DFT results

| Crystal | Case | Theory | Remark | Oxygen-17 quadrupolar coupling C_Q [MHz] |
|---|---|---|---|---|
| amorphous InGaZnO4 (cooled at 3 K/ps) | O atom (bonded to 2 Ga and 1 Zn; 3.13 Å from the defect) at an O vacancy (charge +2; the missing O was bonded to 1 In, 1 Ga and 2 Zn; nearest metals Zn at 2.1 Å, In at 2.2 Å, Zn at 2.3 Å, Ga at 2.6 Å and Ga at 3.6 Å) | HSE06 on r2SCAN geometries | such values missed their lab check; a learned potential made the glass; includes a lasting rearrangement of the glass | 6.48 |